grain boundary diffusion of O along the Σ7 (321)[-111] symmetric tilt boundary in fcc Rh; RPBE (remark: the same calculation in r2SCAN missed its lab check); segregation energy from its most stable site in bulk Rh (negative if bound): -0.94 eV